SrAu4In6 (I-42m); r²SCAN; colour CIELAB (L*) 88; colour CIELAB (a*) -1; colour CIELAB (b*) 3; colour CIELAB (C*) 3
TaNb3Mo4 (Pmmm); r²SCAN; colour CIELAB (L*) 78; colour CIELAB (a*) 3; colour CIELAB (b*) -2; colour CIELAB (C*) 4
Ba₃Y₃ScTe₈ (R3̄m, no. 166); r2SCAN+rVV10; colour CIELAB (L*) 54; colour CIELAB (a*) -6; colour CIELAB (b*) -9; colour CIELAB (C*) 11
TaV₂P (Cmcm, no. 63); r²SCAN; colour CIELAB (L*) 78; colour CIELAB (a*) 0.00; colour CIELAB (b*) 2; colour CIELAB (C*) 2
Pd₅SnP (P4/mmm, no. 123); r²SCAN; colour CIELAB (L*) 82; colour CIELAB (a*) -1; colour CIELAB (b*) 5; colour CIELAB (C*) 5
Ag₅Te₆ (C2/m, no. 12); r2SCAN+rVV10; colour CIELAB (L*) 91; colour CIELAB (a*) -7; colour CIELAB (b*) 27; colour CIELAB (C*) 28
CaSn₅ (Immm, no. 71); r²SCAN; colour CIELAB (L*) 90; colour CIELAB (a*) 1; colour CIELAB (b*) -1; colour CIELAB (C*) 1
Nb₁₂InGa₃ (Pmmm, no. 47); r²SCAN; colour CIELAB (L*) 81; colour CIELAB (a*) 2; colour CIELAB (b*) 3; colour CIELAB (C*) 3
Mg₂AlGe (P2₁/m, no. 11); r²SCAN; colour CIELAB (L*) 85; colour CIELAB (a*) 0.00; colour CIELAB (b*) -3; colour CIELAB (C*) 3
Ga₃Bi₂ (R3̄c, no. 167); r2SCAN+rVV10; colour CIELAB (L*) 86; colour CIELAB (a*) -1; colour CIELAB (b*) 1; colour CIELAB (C*) 2
Mg₁₅Cu (P6̄m2, no. 187); r²SCAN; colour CIELAB (L*) 96; colour CIELAB (a*) 0.00; colour CIELAB (b*) 1; colour CIELAB (C*) 1
Na2ZnGe (Cmcm); r²SCAN; colour CIELAB (L*) 78; colour CIELAB (a*) -4; colour CIELAB (b*) -2; colour CIELAB (C*) 4
Ni3Pt4B2 (C2/m); r²SCAN; colour CIELAB (L*) 81; colour CIELAB (a*) 1; colour CIELAB (b*) 4; colour CIELAB (C*) 4
SrRuSi2 (P21/m); r²SCAN; colour CIELAB (L*) 71; colour CIELAB (a*) 0.00; colour CIELAB (b*) -2; colour CIELAB (C*) 2
CaNiIn (Pnma); r²SCAN; colour CIELAB (L*) 81; colour CIELAB (a*) -3; colour CIELAB (b*) 2; colour CIELAB (C*) 4
La₃Mg₄Al₂ (C2/m, no. 12); r²SCAN; colour CIELAB (L*) 83; colour CIELAB (a*) -2; colour CIELAB (b*) 3; colour CIELAB (C*) 4
PaPt₅ (F4̄3m, no. 216); r²SCAN; colour CIELAB (L*) 83; colour CIELAB (a*) 2; colour CIELAB (b*) 1; colour CIELAB (C*) 2
Mg₅Pd₆Ga (Immm, no. 71); r²SCAN; colour CIELAB (L*) 82; colour CIELAB (a*) 3; colour CIELAB (b*) 13; colour CIELAB (C*) 13
Sc6SbS4 (Cmcm); r²SCAN; colour CIELAB (L*) 77; colour CIELAB (a*) -1; colour CIELAB (b*) 23; colour CIELAB (C*) 23
Y₆RuCu₅ (Cmmm, no. 65); r²SCAN; colour CIELAB (L*) 73; colour CIELAB (a*) 1; colour CIELAB (b*) 4; colour CIELAB (C*) 4
Ca₂Cu₇Ga₃ (P2/m, no. 10); r²SCAN; colour CIELAB (L*) 83; colour CIELAB (a*) 6; colour CIELAB (b*) 11; colour CIELAB (C*) 12
Sc3IrCu (Cmcm); r²SCAN; colour CIELAB (L*) 71; colour CIELAB (a*) 3; colour CIELAB (b*) 11; colour CIELAB (C*) 11
MoFe₄Ru (F4̄3m, no. 216); r²SCAN; colour CIELAB (L*) 83; colour CIELAB (a*) 1; colour CIELAB (b*) 1; colour CIELAB (C*) 1
Y₂Ag₃Cd₃ (R3m, no. 160); r²SCAN; colour CIELAB (L*) 74; colour CIELAB (a*) 12; colour CIELAB (b*) 6; colour CIELAB (C*) 13
SrAg₂In (Pnma, no. 62); r²SCAN; colour CIELAB (L*) 84; colour CIELAB (a*) -2; colour CIELAB (b*) 0.00; colour CIELAB (C*) 2
Sr₂Pt₂Ge (Fdd2, no. 43); r²SCAN; colour CIELAB (L*) 76; colour CIELAB (a*) 2; colour CIELAB (b*) 5; colour CIELAB (C*) 6
Ta₅Cr₄Rh (P4/mmm, no. 123); r²SCAN; colour CIELAB (L*) 79; colour CIELAB (a*) -1; colour CIELAB (b*) 1; colour CIELAB (C*) 1
BaPdZn₂ (Cmcm, no. 63); r²SCAN; colour CIELAB (L*) 80; colour CIELAB (a*) -2; colour CIELAB (b*) 10; colour CIELAB (C*) 11
bcc hafnium; r²SCAN; colour CIELAB (L*) 67; colour CIELAB (a*) 13; colour CIELAB (b*) 9; colour CIELAB (C*) 16
Hf₄AuZnN₂ (P6̄m2, no. 187); r²SCAN; colour CIELAB (L*) 77; colour CIELAB (a*) 4; colour CIELAB (b*) 3; colour CIELAB (C*) 5
Sc₃Ge₇ (Cmmm, no. 65); r²SCAN; colour CIELAB (L*) 84; colour CIELAB (a*) 3; colour CIELAB (b*) 0.00; colour CIELAB (C*) 3
ScPd3In2 (P-3m1); r²SCAN; colour CIELAB (L*) 72; colour CIELAB (a*) 2; colour CIELAB (b*) 5; colour CIELAB (C*) 5